DFT results

| formula | system | theory | nearest-neighbour O–Rh spacing (minimum) [Å] | Bader charge of the O solute [e] | additional expansion perpendicular to the boundary plane vs. the clean boundary [Å] |
|---|---|---|---|---|---|
| O-decorated Σ5(001) twist GB in fcc-Rh | interstitial segregant, 2.77 atoms/nm² of boundary | r2SCAN | 1.94 | -0.87 | 0.15 |